Relaxed structures from a DFT study of interstitial He at the threading edge (a-type) dislocation in SiC (P63mc)

They can include metastable forms and reference structures, such as a clean host or a free molecule. Learned potentials proposed many of the starting structures, and made any amorphous part.

The defect in the dipole's cell (C240HeSi240, charge +2, net moment 2 μB), relaxed in r2SCAN:
481
Lattice="13.9724 -16.1839 0.0157 16.7774 16.1839 -0.0009 0 0 10.0766" pbc="T T T"
Si 4.817 -0.771 0.048
Si 15.992 -0.385 0.011
Si 4.058 2.121 0.007
Si 7.64 2.114 0.018
Si 9.006 4.927 0.001
Si 7.105 -0.802 0.07
Si 19.149 -0.262 0.066
C 5.963 -3.485 1.846
C 22.602 2.463 1.849
C 19.723 2.565 1.849
C 14.86 -13.965 1.898
C 10.436 -11.257 1.886
C 13.504 -11.276 1.896
C 16.636 -11.304 1.907
C 9 -8.607 1.881
C 12.04 -8.61 1.891
C 15.118 -8.585 1.899
C 18.236 -8.549 1.907
C 21.333 -8.522 1.909
C 7.483 -6.027 1.873
C 10.5 -5.973 1.885
C 13.525 -5.906 1.894
C 16.613 -5.838 1.899
C 19.762 -5.701 1.912
C 22.901 -5.737 1.902
C 8.899 -3.378 1.881
C 3.038 -3.272 1.885
C 11.835 -3.226 1.895
C 14.868 -3.163 1.9
C 24.633 -3.074 1.901
C 18.002 -3.045 1.91
C 21.394 -2.896 1.886
C 4.726 -0.664 1.916
C 7.278 -0.742 1.912
C 1.887 -0.488 1.866
C 9.959 -0.528 1.872
C 12.914 -0.449 1.885
C 15.934 -0.387 1.897
C 26.563 -0.413 1.893
C 29.626 -0.443 1.892
C 23.486 -0.308 1.881
C 18.907 -0.141 1.89
C 4.116 2.106 1.897
C 7.498 2.068 1.904
C 10.763 2.22 1.894
C 28.531 2.248 1.889
C 13.865 2.3 1.886
C 25.509 2.302 1.876
C 16.84 2.397 1.872
C 5.822 4.83 1.893
C 8.974 4.898 1.901
C 12.098 4.98 1.892
C 15.154 5.036 1.884
C 24.199 5.012 1.873
C 18.155 5.099 1.876
C 21.184 5.115 1.878
C 22.726 7.631 1.875
C 10.47 7.683 1.892
C 13.566 7.699 1.887
C 16.615 7.711 1.882
C 19.655 7.678 1.877
C 21.205 10.201 1.872
C 18.186 10.322 1.881
C 12.064 10.389 1.885
C 15.147 10.374 1.883
C 16.835 13.028 1.884
C 13.782 13.061 1.884
Si 13.229 -14.858 2.525
Si 11.931 -12.163 2.523
Si 15.027 -12.179 2.523
Si 10.505 -9.499 2.523
Si 13.569 -9.495 2.525
Si 16.674 -9.483 2.526
Si 19.791 -9.491 2.526
Si 9.001 -6.876 2.522
Si 5.948 -6.84 2.521
Si 12.029 -6.845 2.524
Si 15.091 -6.785 2.525
Si 18.213 -6.697 2.527
Si 21.327 -6.659 2.529
Si 4.452 -4.272 2.517
Si 7.454 -4.323 2.518
Si 10.416 -4.23 2.524
Si 13.399 -4.125 2.525
Si 16.495 -4.036 2.527
Si 26.157 -4.009 2.53
Si 22.985 -3.916 2.531
Si 19.716 -3.82 2.538
Si 5.986 -1.817 2.534
Si 8.698 -1.664 2.538
Si 3.221 -1.526 2.539
Si 11.53 -1.455 2.526
Si 14.516 -1.381 2.517
Si 28.033 -1.35 2.528
Si 17.613 -1.259 2.513
Si 24.955 -1.305 2.53
Si 5.718 1.011 2.473
Si 9.266 1.205 2.507
Si 2.388 1.267 2.506
Si 12.418 1.33 2.515
Si 15.452 1.395 2.513
Si 26.947 1.357 2.523
Si 18.378 1.532 2.487
Si 23.959 1.451 2.52
Si 4.215 3.929 2.502
Si 7.418 3.913 2.502
Si 10.587 4.03 2.512
Si 13.675 4.095 2.516
Si 25.661 4.068 2.518
Si 16.693 4.161 2.512
Si 22.663 4.21 2.521
Si 19.678 4.276 2.521
Si 8.928 6.738 2.516
Si 24.236 6.748 2.519
Si 12.035 6.785 2.517
Si 15.101 6.81 2.518
Si 18.131 6.834 2.519
Si 21.184 6.831 2.521
Si 19.669 9.401 2.52
Si 10.485 9.504 2.515
Si 13.594 9.484 2.516
Si 16.646 9.465 2.518
Si 15.271 12.142 2.516
Si 18.277 12.068 2.52
Si 17.092 14.796 2.515
Si 21.925 -1.176 2.577
Si 21.125 1.731 2.602
He 19.959 -0.611 4.181
C 5.956 -1.874 4.331
C 13.278 -14.866 4.424
C 11.953 -12.171 4.418
C 15.046 -12.185 4.423
C 10.511 -9.507 4.413
C 13.577 -9.501 4.42
C 16.681 -9.488 4.428
C 19.793 -9.508 4.435
C 9.001 -6.882 4.404
C 12.025 -6.854 4.415
C 5.945 -6.845 4.4
C 15.087 -6.792 4.425
C 18.215 -6.701 4.434
C 21.327 -6.667 4.437
C 4.448 -4.291 4.386
C 7.452 -4.338 4.391
C 10.405 -4.244 4.404
C 13.373 -4.139 4.418
C 16.472 -4.046 4.431
C 26.179 -4.016 4.43
C 22.991 -3.931 4.443
C 19.724 -3.793 4.442
C 8.725 -1.699 4.399
C 3.25 -1.533 4.402
C 11.487 -1.468 4.412
C 14.44 -1.407 4.411
C 28.09 -1.361 4.42
C 17.485 -1.307 4.41
C 22.079 -1.282 4.375
C 25.026 -1.309 4.417
C 5.673 1.052 4.417
C 9.245 1.184 4.422
C 2.424 1.26 4.415
C 12.365 1.312 4.42
C 26.996 1.346 4.416
C 15.391 1.38 4.417
C 24.006 1.425 4.403
C 18.301 1.556 4.407
C 21.158 1.674 4.369
C 4.221 3.929 4.411
C 7.411 3.879 4.415
C 10.573 4.015 4.416
C 13.654 4.078 4.416
C 25.676 4.057 4.412
C 16.671 4.153 4.41
C 19.667 4.244 4.4
C 22.679 4.202 4.398
C 8.922 6.722 4.419
C 24.24 6.747 4.404
C 12.03 6.773 4.416
C 15.096 6.8 4.412
C 18.127 6.821 4.403
C 21.179 6.819 4.398
C 19.667 9.39 4.397
C 10.487 9.493 4.42
C 13.601 9.476 4.413
C 16.654 9.456 4.405
C 15.298 12.133 4.407
C 18.297 12.06 4.398
C 17.14 14.785 4.407
Si 14.888 -13.968 5.047
Si 10.451 -11.265 5.043
Si 13.518 -11.282 5.043
Si 16.64 -11.309 5.041
Si 9.003 -8.613 5.042
Si 12.042 -8.62 5.043
Si 15.118 -8.594 5.044
Si 18.237 -8.564 5.046
Si 21.332 -8.538 5.048
Si 7.479 -6.045 5.043
Si 10.494 -5.989 5.044
Si 13.513 -5.921 5.044
Si 16.601 -5.853 5.047
Si 19.758 -5.723 5.047
Si 3.053 -3.292 5.036
Si 11.807 -3.247 5.044
Si 14.829 -3.182 5.045
Si 24.674 -3.076 5.048
Si 4.791 -0.692 5.005
Si 12.856 -0.466 5.047
Si 15.795 -0.39 5.049
Si 26.638 -0.421 5.044
Si 23.582 -0.319 5.034
Si 7.498 2.034 5.042
Si 4.112 2.12 5.027
Si 10.738 2.219 5.041
Si 28.569 2.241 5.046
Si 13.819 2.293 5.045
Si 25.548 2.292 5.045
Si 22.63 2.457 5.035
Si 5.82 4.817 5.032
Si 8.966 4.878 5.029
Si 12.086 4.971 5.036
Si 15.138 5.031 5.04
Si 24.212 5.013 5.041
Si 18.15 5.088 5.043
Si 21.183 5.096 5.032
Si 22.722 7.62 5.039
Si 10.471 7.668 5.034
Si 13.566 7.692 5.037
Si 16.616 7.703 5.038
Si 19.654 7.669 5.038
Si 21.2 10.185 5.04
Si 18.193 10.312 5.035
Si 12.078 10.381 5.035
Si 15.161 10.365 5.036
Si 16.863 13.017 5.035
Si 13.819 13.054 5.032
Si 22.912 -5.762 5.053
Si 5.954 -3.535 5.053
Si 8.886 -3.428 5.052
Si 17.963 -3.064 5.057
Si 21.435 -2.94 5.075
Si 7.25 -0.989 5.1
Si 9.934 -0.551 5.061
Si 1.927 -0.5 5.054
Si 29.679 -0.453 5.05
Si 16.778 2.412 5.057
Si 19.732 2.514 5.056
Si 18.464 -0.057 5.181
C 14.877 -13.965 6.94
C 10.446 -11.251 6.928
C 13.51 -11.27 6.933
C 16.633 -11.301 6.936
C 9.007 -8.586 6.921
C 12.042 -8.599 6.929
C 15.117 -8.584 6.937
C 18.235 -8.566 6.945
C 21.333 -8.536 6.947
C 7.485 -6.005 6.915
C 10.493 -5.95 6.924
C 13.517 -5.897 6.933
C 16.609 -5.844 6.943
C 19.751 -5.727 6.946
C 5.953 -3.503 6.908
C 8.866 -3.353 6.912
C 3.045 -3.284 6.902
C 11.806 -3.218 6.925
C 14.847 -3.161 6.933
C 17.988 -3.066 6.947
C 24.613 -3.062 6.942
C 5.131 -0.784 6.874
C 6.764 -0.805 6.892
C 2.048 -0.509 6.934
C 9.787 -0.544 6.936
C 12.843 -0.462 6.932
C 29.696 -0.451 6.937
C 15.874 -0.403 6.933
C 26.621 -0.419 6.933
C 18.908 -0.308 6.908
C 23.573 -0.334 6.909
C 4.114 2.12 6.926
C 7.58 2.1 6.935
C 10.783 2.237 6.935
C 28.554 2.247 6.934
C 13.86 2.3 6.935
C 25.53 2.3 6.928
C 16.851 2.37 6.937
C 22.634 2.535 6.893
C 19.74 2.567 6.907
C 5.831 4.807 6.933
C 8.991 4.911 6.924
C 12.104 4.991 6.928
C 15.16 5.035 6.927
C 24.211 5.046 6.918
C 18.159 5.11 6.918
C 21.184 5.161 6.899
C 10.47 7.691 6.929
C 13.569 7.706 6.926
C 16.617 7.721 6.92
C 19.651 7.701 6.912
C 22.726 7.66 6.913
C 21.2 10.215 6.912
C 18.188 10.331 6.914
C 12.061 10.4 6.928
C 15.153 10.382 6.922
C 16.857 13.03 6.916
C 13.793 13.065 6.92
C 22.884 -5.726 6.951
C 21.315 -2.861 6.963
Si 4.578 -2.496 7.541
Si 22.334 0.836 7.531
Si 20.11 0.886 7.547
Si 21.199 3.47 7.55
Si 16.526 -13.103 7.569
Si 13.366 -13.047 7.566
Si 11.995 -10.37 7.563
Si 15.085 -10.386 7.564
Si 18.229 -10.42 7.567
Si 8.969 -10.321 7.563
Si 7.491 -7.722 7.561
Si 10.522 -7.709 7.563
Si 13.566 -7.691 7.564
Si 16.659 -7.666 7.566
Si 19.776 -7.601 7.567
Si 22.879 -7.58 7.571
Si 5.958 -5.19 7.562
Si 8.961 -5.102 7.565
Si 11.963 -5.007 7.562
Si 15.016 -4.965 7.564
Si 18.127 -4.884 7.567
Si 24.498 -4.861 7.565
Si 21.314 -4.77 7.571
Si 7.34 -2.548 7.562
Si 10.239 -2.329 7.56
Si 13.242 -2.253 7.561
Si 16.311 -2.197 7.568
Si 26.273 -2.19 7.563
Si 19.499 -2.077 7.563
Si 23.094 -2.077 7.563
Si 3.758 0.347 7.562
Si 8.079 0.349 7.578
Si 0.572 0.448 7.556
Si 11.213 0.461 7.566
Si 14.259 0.524 7.572
Si 25.18 0.539 7.563
Si 28.227 0.48 7.567
Si 17.243 0.618 7.603
Si 5.838 2.94 7.568
Si 9.118 3.105 7.558
Si 12.266 3.202 7.562
Si 27.085 3.172 7.564
Si 15.304 3.266 7.57
Si 24.137 3.317 7.557
Si 18.249 3.385 7.565
Si 7.387 5.787 7.554
Si 10.518 5.871 7.555
Si 13.611 5.923 7.558
Si 22.719 5.947 7.559
Si 16.642 5.972 7.56
Si 19.662 5.986 7.559
Si 21.192 8.502 7.558
Si 12.025 8.601 7.555
Si 15.102 8.612 7.556
Si 18.146 8.587 7.556
Si 19.731 11.152 7.555
Si 13.643 11.286 7.552
Si 16.71 11.26 7.553
Si 18.429 13.9 7.552
Si 15.393 13.96 7.55
C 8.956 -10.316 9.444
C 7.493 -7.705 9.44
C 5.963 -5.156 9.434
C 8.978 -5.081 9.448
C 4.527 -2.479 9.426
C 7.399 -2.506 9.429
C 3.577 0.376 9.431
C 8.278 0.387 9.432
C 0.478 0.461 9.441
C 11.324 0.482 9.448
C 22.04 0.842 9.423
C 20.402 0.876 9.431
C 27.046 3.181 9.449
C 24.101 3.316 9.429
C 18.291 3.383 9.429
C 21.201 3.515 9.416
C 16.656 5.975 9.444
C 19.666 6.002 9.437
C 22.721 5.963 9.436
C 21.197 8.515 9.439
C 15.101 8.619 9.448
C 18.144 8.596 9.443
C 19.72 11.162 9.444
C 13.625 11.295 9.449
C 16.695 11.272 9.447
C 18.383 13.915 9.443
C 15.345 13.969 9.446
C 16.501 -13.095 9.472
C 13.33 -13.038 9.461
C 11.981 -10.362 9.455
C 15.076 -10.378 9.466
C 18.23 -10.419 9.473
C 10.523 -7.699 9.45
C 13.568 -7.677 9.46
C 16.664 -7.656 9.468
C 19.776 -7.585 9.475
C 22.879 -7.571 9.474
C 11.979 -4.986 9.457
C 15.035 -4.946 9.462
C 18.142 -4.865 9.47
C 24.484 -4.854 9.466
C 21.315 -4.763 9.474
C 10.288 -2.3 9.451
C 13.296 -2.234 9.458
C 16.369 -2.177 9.467
C 26.222 -2.185 9.463
C 19.566 -2.057 9.482
C 23.038 -2.082 9.465
C 14.365 0.535 9.458
C 25.048 0.548 9.455
C 28.143 0.488 9.458
C 17.423 0.61 9.461
C 5.845 2.896 9.466
C 9.15 3.119 9.466
C 12.309 3.215 9.458
C 15.353 3.275 9.45
C 7.389 5.791 9.461
C 10.529 5.881 9.459
C 13.626 5.931 9.452
C 12.023 8.609 9.453
Si 14.826 -13.958 10.084
Si 13.49 -11.263 10.083
Si 16.616 -11.294 10.086
Si 10.426 -11.242 10.079
Si 9 -8.581 10.079
Si 12.037 -8.592 10.081
Si 15.113 -8.576 10.083
Si 18.234 -8.559 10.085
Si 21.334 -8.526 10.087
Si 7.485 -5.987 10.078
Si 10.502 -5.945 10.08
Si 13.528 -5.886 10.081
Si 16.618 -5.833 10.081
Si 19.752 -5.728 10.087
Si 22.889 -5.727 10.079
Si 5.955 -3.442 10.056
Si 3.013 -3.277 10.077
Si 8.901 -3.337 10.077
Si 11.843 -3.2 10.081
Si 14.885 -3.146 10.082
Si 24.59 -3.051 10.078
Si 18.026 -3.046 10.084
Si 21.327 -2.9 10.061
Si 1.921 -0.495 10.056
Si 9.923 -0.517 10.062
Si 12.934 -0.443 10.076
Si 26.521 -0.406 10.081
Si 29.614 -0.441 10.082
Si 23.366 -0.292 10.073
Si 10.837 2.252 10.078
Si 13.918 2.315 10.078
Si 25.476 2.313 10.073
Si 28.503 2.255 10.08
Si 16.918 2.385 10.073
Si 22.571 2.521 10.055
Si 19.813 2.558 10.059
Si 5.83 4.813 10.07
Si 12.125 5.004 10.076
Si 15.181 5.048 10.076
Si 24.192 5.044 10.073
Si 18.184 5.115 10.075
Si 21.189 5.181 10.082
Si 10.478 7.699 10.072
Si 13.573 7.716 10.074
Si 16.622 7.726 10.076
Si 19.655 7.715 10.077
Si 22.73 7.67 10.077
Si 21.204 10.234 10.075
Si 18.177 10.336 10.076
Si 12.054 10.408 10.069
Si 15.142 10.39 10.073
Si 16.821 13.042 10.073
Si 13.76 13.076 10.07

The defect in the dipole's cell (C240HeSi240, charge +2), relaxed in r2SCAN:
481
Lattice="13.9724 -16.1839 0.0157 16.7774 16.1839 -0.0009 0 0 10.0766" pbc="T T T"
Si 19.754 -5.733 0.013
Si 3.012 -3.264 0.004
Si 11.857 -3.205 0.009
Si 14.896 -3.148 0.01
Si 18.034 -3.047 0.01
Si 9.952 -0.53 0.008
Si 12.958 -0.448 0.008
Si 16.008 -0.384 0.017
Si 7.628 2.073 0.017
Si 10.841 2.242 0.005
Si 13.924 2.313 0.006
Si 8.997 4.909 0.005
Si 12.122 4.999 0.004
Si 21.184 5.187 0.006
Si 4.82 -0.754 0.06
Si 19.158 -0.259 0.069
C 5.969 -3.466 1.842
C 7.384 -1.008 1.787
C 14.826 -13.953 1.9
C 10.427 -11.252 1.887
C 13.491 -11.27 1.897
C 16.614 -11.289 1.909
C 8.996 -8.601 1.88
C 12.038 -8.61 1.891
C 15.113 -8.58 1.902
C 18.235 -8.557 1.91
C 21.33 -8.535 1.913
C 7.483 -6.017 1.871
C 10.511 -5.982 1.882
C 13.531 -5.905 1.896
C 16.619 -5.841 1.902
C 19.764 -5.708 1.915
C 22.898 -5.745 1.905
C 8.934 -3.415 1.87
C 3.042 -3.24 1.887
C 11.859 -3.227 1.899
C 14.888 -3.165 1.903
C 24.628 -3.076 1.903
C 18.015 -3.047 1.913
C 21.395 -2.903 1.888
C 4.729 -0.617 1.932
C 1.857 -0.48 1.873
C 10.047 -0.538 1.898
C 12.97 -0.455 1.892
C 15.965 -0.388 1.902
C 26.549 -0.411 1.895
C 29.605 -0.441 1.897
C 23.475 -0.307 1.883
C 18.93 -0.139 1.896
C 7.466 1.957 1.907
C 4.036 2.148 1.894
C 10.769 2.214 1.897
C 13.871 2.301 1.89
C 25.498 2.305 1.877
C 28.513 2.253 1.89
C 16.843 2.401 1.874
C 22.597 2.469 1.851
C 19.72 2.573 1.851
C 5.811 4.807 1.898
C 8.957 4.861 1.905
C 12.094 4.975 1.897
C 15.153 5.039 1.887
C 24.192 5.019 1.873
C 18.153 5.107 1.877
C 21.18 5.124 1.879
C 22.722 7.641 1.875
C 10.462 7.668 1.896
C 13.561 7.698 1.89
C 16.613 7.72 1.884
C 19.654 7.691 1.878
C 21.206 10.22 1.87
C 18.186 10.338 1.882
C 12.058 10.385 1.888
C 15.143 10.378 1.886
C 16.829 13.036 1.886
C 13.774 13.062 1.887
Si 13.204 -14.855 2.528
Si 11.918 -12.159 2.525
Si 15.007 -12.171 2.527
Si 10.499 -9.495 2.523
Si 13.564 -9.492 2.527
Si 16.664 -9.476 2.53
Si 19.788 -9.502 2.531
Si 9.002 -6.869 2.52
Si 5.947 -6.828 2.519
Si 12.036 -6.849 2.524
Si 15.094 -6.783 2.528
Si 18.216 -6.702 2.53
Si 21.326 -6.668 2.533
Si 7.461 -4.308 2.512
Si 4.452 -4.248 2.512
Si 10.447 -4.245 2.52
Si 13.416 -4.124 2.527
Si 16.507 -4.037 2.53
Si 26.151 -4.011 2.532
Si 22.983 -3.921 2.534
Si 19.722 -3.826 2.54
Si 5.976 -1.769 2.518
Si 8.819 -1.7 2.524
Si 3.217 -1.475 2.538
Si 11.586 -1.442 2.53
Si 14.549 -1.38 2.521
Si 17.635 -1.259 2.517
Si 24.946 -1.305 2.532
Si 28.02 -1.347 2.53
Si 5.512 1.098 2.511
Si 9.309 1.17 2.523
Si 2.331 1.276 2.513
Si 12.434 1.319 2.52
Si 15.46 1.394 2.516
Si 26.933 1.36 2.525
Si 18.381 1.535 2.49
Si 23.951 1.453 2.522
Si 7.399 3.866 2.514
Si 4.179 3.953 2.51
Si 10.586 4.018 2.517
Si 13.675 4.094 2.52
Si 25.652 4.073 2.519
Si 16.693 4.166 2.515
Si 22.658 4.216 2.523
Si 19.675 4.283 2.523
Si 8.918 6.719 2.521
Si 12.032 6.78 2.521
Si 15.1 6.814 2.52
Si 18.129 6.843 2.52
Si 21.181 6.84 2.522
Si 24.231 6.756 2.519
Si 19.669 9.415 2.519
Si 10.481 9.495 2.518
Si 13.591 9.484 2.519
Si 16.646 9.475 2.52
Si 15.267 12.147 2.519
Si 18.28 12.089 2.521
Si 17.076 14.807 2.516
Si 21.915 -1.178 2.577
Si 21.121 1.741 2.607
He 19.968 -0.592 4.193
C 5.971 -1.838 4.325
C 13.26 -14.862 4.426
C 11.943 -12.168 4.42
C 15.032 -12.179 4.426
C 10.507 -9.503 4.413
C 13.574 -9.499 4.422
C 16.674 -9.483 4.431
C 19.79 -9.517 4.439
C 9.002 -6.876 4.403
C 12.031 -6.856 4.415
C 5.943 -6.835 4.398
C 15.09 -6.791 4.427
C 18.218 -6.707 4.437
C 21.327 -6.677 4.44
C 4.449 -4.273 4.381
C 7.457 -4.329 4.386
C 10.427 -4.253 4.401
C 13.389 -4.141 4.421
C 16.484 -4.048 4.434
C 26.174 -4.018 4.433
C 22.99 -3.937 4.446
C 19.729 -3.8 4.445
C 8.771 -1.718 4.394
C 3.253 -1.509 4.409
C 11.52 -1.473 4.419
C 14.463 -1.41 4.416
C 28.08 -1.359 4.423
C 17.502 -1.309 4.413
C 22.073 -1.285 4.376
C 25.018 -1.31 4.419
C 5.594 1.092 4.429
C 9.251 1.169 4.432
C 2.395 1.272 4.42
C 12.371 1.306 4.425
C 26.985 1.348 4.417
C 15.395 1.379 4.421
C 23.999 1.427 4.404
C 18.301 1.559 4.41
C 21.154 1.676 4.371
C 4.197 3.941 4.418
C 7.398 3.859 4.421
C 10.57 4.005 4.421
C 13.654 4.077 4.42
C 25.668 4.061 4.413
C 16.671 4.157 4.413
C 22.674 4.207 4.399
C 19.664 4.25 4.402
C 8.917 6.708 4.423
C 12.028 6.768 4.42
C 15.095 6.803 4.414
C 18.126 6.829 4.404
C 21.176 6.827 4.399
C 24.236 6.754 4.403
C 19.667 9.402 4.397
C 10.485 9.485 4.423
C 13.599 9.475 4.416
C 16.653 9.464 4.407
C 15.294 12.137 4.41
C 18.297 12.073 4.4
C 17.13 14.793 4.411
Si 10.443 -11.261 5.044
Si 13.507 -11.278 5.046
Si 16.623 -11.299 5.046
Si 9 -8.608 5.041
Si 12.041 -8.619 5.044
Si 15.114 -8.591 5.047
Si 18.233 -8.567 5.05
Si 7.479 -6.038 5.038
Si 10.502 -5.994 5.043
Si 13.519 -5.921 5.046
Si 5.956 -3.52 5.037
Si 8.91 -3.447 5.044
Si 3.054 -3.272 5.033
Si 11.825 -3.251 5.045
Si 14.843 -3.184 5.048
Si 4.801 -0.672 5.01
Si 26.629 -0.419 5.046
Si 23.575 -0.318 5.035
Si 7.476 2.018 5.05
Si 4.07 2.138 5.042
Si 10.74 2.21 5.05
Si 28.554 2.244 5.048
Si 13.822 2.292 5.049
Si 25.538 2.295 5.046
Si 22.624 2.461 5.035
Si 5.807 4.811 5.037
Si 8.961 4.864 5.033
Si 12.084 4.966 5.04
Si 15.137 5.034 5.043
Si 24.206 5.019 5.041
Si 18.148 5.095 5.044
Si 21.179 5.104 5.033
Si 22.718 7.629 5.038
Si 10.468 7.66 5.038
Si 13.564 7.692 5.04
Si 16.615 7.71 5.039
Si 19.652 7.679 5.038
Si 21.2 10.2 5.037
Si 18.193 10.324 5.036
Si 12.075 10.379 5.038
Si 15.158 10.369 5.038
Si 16.86 13.024 5.036
Si 13.814 13.056 5.034
Si 14.865 -13.962 5.051
Si 21.329 -8.548 5.052
Si 16.606 -5.854 5.05
Si 22.911 -5.768 5.056
Si 19.761 -5.729 5.05
Si 17.973 -3.067 5.06
Si 24.67 -3.078 5.051
Si 21.436 -2.946 5.078
Si 7.3 -1.077 5.129
Si 9.966 -0.566 5.065
Si 1.919 -0.495 5.058
Si 12.879 -0.471 5.055
Si 29.669 -0.45 5.054
Si 15.811 -0.39 5.054
Si 16.78 2.415 5.06
Si 19.731 2.52 5.057
Si 18.475 -0.054 5.184
C 14.861 -13.961 6.944
C 13.501 -11.268 6.935
C 16.621 -11.298 6.94
C 10.439 -11.247 6.929
C 9.004 -8.582 6.92
C 12.04 -8.598 6.93
C 15.114 -8.582 6.939
C 18.233 -8.57 6.948
C 7.484 -6.002 6.911
C 10.499 -5.954 6.922
C 13.521 -5.898 6.935
C 16.613 -5.846 6.946
C 19.752 -5.733 6.949
C 5.95 -3.5 6.894
C 8.881 -3.362 6.904
C 3.046 -3.273 6.903
C 11.816 -3.222 6.928
C 14.857 -3.163 6.937
C 24.609 -3.063 6.945
C 5.142 -0.777 6.877
C 6.778 -0.81 6.892
C 9.804 -0.554 6.937
C 2.043 -0.502 6.94
C 12.857 -0.465 6.939
C 15.885 -0.403 6.937
C 26.613 -0.418 6.935
C 29.688 -0.448 6.941
C 18.914 -0.306 6.912
C 23.568 -0.333 6.91
C 4.093 2.126 6.938
C 7.574 2.087 6.94
C 10.784 2.229 6.944
C 28.543 2.25 6.935
C 13.862 2.299 6.939
C 25.522 2.303 6.929
C 16.852 2.373 6.941
C 22.63 2.54 6.894
C 19.737 2.572 6.909
C 5.824 4.799 6.938
C 8.985 4.899 6.929
C 12.102 4.987 6.932
C 15.158 5.037 6.93
C 18.157 5.116 6.92
C 24.205 5.052 6.918
C 21.18 5.167 6.9
C 10.466 7.683 6.933
C 13.566 7.706 6.929
C 16.615 7.727 6.922
C 19.647 7.708 6.912
C 22.722 7.667 6.913
C 21.197 10.223 6.909
C 18.186 10.34 6.915
C 12.057 10.397 6.931
C 15.15 10.385 6.924
C 16.854 13.036 6.919
C 13.788 13.067 6.923
C 21.33 -8.544 6.951
C 22.883 -5.732 6.954
C 17.996 -3.068 6.95
C 21.316 -2.864 6.965
Si 7.35 -2.572 7.547
Si 4.582 -2.487 7.543
Si 22.332 0.84 7.532
Si 20.111 0.893 7.549
Si 16.506 -13.098 7.574
Si 13.352 -13.044 7.568
Si 11.987 -10.368 7.565
Si 15.075 -10.383 7.567
Si 18.221 -10.424 7.571
Si 8.963 -10.317 7.563
Si 7.488 -7.718 7.559
Si 10.522 -7.71 7.562
Si 13.564 -7.69 7.566
Si 16.658 -7.668 7.569
Si 19.774 -7.607 7.571
Si 22.876 -7.586 7.574
Si 5.957 -5.187 7.556
Si 8.967 -5.111 7.561
Si 11.968 -5.009 7.564
Si 15.022 -4.966 7.567
Si 18.131 -4.887 7.57
Si 24.495 -4.864 7.568
Si 21.314 -4.774 7.574
Si 10.25 -2.336 7.562
Si 13.254 -2.257 7.566
Si 16.321 -2.198 7.571
Si 26.268 -2.189 7.566
Si 19.505 -2.076 7.565
Si 23.091 -2.077 7.565
Si 3.754 0.349 7.566
Si 8.101 0.339 7.57
Si 0.563 0.452 7.56
Si 11.227 0.453 7.573
Si 14.271 0.523 7.577
Si 25.174 0.541 7.564
Si 28.218 0.483 7.569
Si 17.251 0.62 7.607
Si 5.825 2.932 7.573
Si 9.114 3.093 7.564
Si 12.267 3.198 7.567
Si 27.075 3.175 7.565
Si 15.304 3.268 7.574
Si 24.131 3.322 7.558
Si 18.248 3.391 7.567
Si 21.196 3.476 7.551
Si 7.382 5.778 7.558
Si 10.513 5.863 7.559
Si 13.608 5.922 7.562
Si 16.64 5.977 7.562
Si 19.659 5.994 7.56
Si 22.714 5.953 7.559
Si 21.188 8.51 7.557
Si 12.02 8.598 7.558
Si 15.099 8.615 7.558
Si 18.144 8.596 7.557
Si 19.73 11.163 7.554
Si 13.639 11.287 7.555
Si 16.707 11.266 7.555
Si 18.427 13.907 7.554
Si 15.388 13.963 7.553
C 8.95 -10.312 9.444
C 7.49 -7.702 9.438
C 10.522 -7.701 9.449
C 5.961 -5.154 9.429
C 8.984 -5.092 9.441
C 4.529 -2.466 9.432
C 7.409 -2.541 9.399
C 3.571 0.38 9.436
C 8.297 0.37 9.423
C 22.039 0.847 9.425
C 20.404 0.883 9.433
C 27.035 3.185 9.45
C 24.096 3.321 9.429
C 18.29 3.389 9.431
C 21.198 3.522 9.417
C 16.652 5.981 9.446
C 19.662 6.01 9.438
C 22.716 5.97 9.436
C 21.193 8.523 9.438
C 18.14 8.604 9.445
C 19.718 11.174 9.445
C 16.69 11.277 9.449
C 18.379 13.921 9.446
C 15.339 13.971 9.448
C 14.439 -15.719 9.46
C 16.478 -13.088 9.474
C 13.314 -13.034 9.462
C 11.973 -10.36 9.456
C 15.065 -10.374 9.468
C 18.224 -10.426 9.478
C 13.566 -7.677 9.462
C 16.664 -7.659 9.471
C 19.774 -7.592 9.478
C 22.875 -7.579 9.477
C 11.984 -4.989 9.458
C 15.041 -4.948 9.465
C 18.146 -4.868 9.473
C 24.479 -4.856 9.469
C 21.315 -4.767 9.477
C 10.299 -2.308 9.454
C 13.308 -2.238 9.462
C 16.38 -2.177 9.471
C 26.216 -2.184 9.466
C 19.572 -2.056 9.484
C 23.035 -2.082 9.467
C 11.34 0.474 9.454
C 14.381 0.536 9.462
C 28.133 0.491 9.461
C 17.433 0.613 9.465
C 25.041 0.551 9.456
C 5.831 2.884 9.473
C 9.14 3.099 9.476
C 12.309 3.211 9.463
C 15.353 3.278 9.453
C 7.382 5.778 9.466
C 10.521 5.869 9.464
C 13.621 5.93 9.456
C 12.016 8.604 9.456
C 15.095 8.621 9.451
C 13.619 11.295 9.451
Si 14.805 -13.954 10.086
Si 13.479 -11.26 10.085
Si 16.602 -11.289 10.089
Si 10.417 -11.238 10.08
Si 8.996 -8.577 10.078
Si 12.034 -8.592 10.082
Si 15.108 -8.574 10.085
Si 18.231 -8.564 10.088
Si 21.33 -8.535 10.09
Si 7.485 -5.984 10.075
Si 10.508 -5.951 10.078
Si 13.532 -5.887 10.083
Si 16.622 -5.835 10.084
Si 22.886 -5.732 10.082
Si 5.954 -3.442 10.053
Si 8.914 -3.353 10.07
Si 24.586 -3.052 10.08
Si 21.328 -2.903 10.063
Si 7.116 -0.836 10.076
Si 1.906 -0.491 10.066
Si 26.512 -0.404 10.083
Si 29.601 -0.439 10.087
Si 23.361 -0.29 10.075
Si 4.028 2.128 10.075
Si 25.468 2.316 10.075
Si 28.49 2.258 10.082
Si 16.92 2.388 10.076
Si 22.567 2.526 10.057
Si 19.812 2.564 10.061
Si 5.822 4.802 10.074
Si 24.186 5.049 10.074
Si 15.18 5.051 10.079
Si 18.181 5.122 10.077
Si 10.472 7.689 10.076
Si 13.569 7.715 10.077
Si 16.619 7.733 10.078
Si 19.651 7.723 10.078
Si 22.726 7.677 10.076
Si 21.2 10.242 10.074
Si 18.175 10.346 10.077
Si 12.05 10.405 10.072
Si 15.138 10.393 10.075
Si 16.816 13.047 10.076
Si 13.754 13.077 10.073
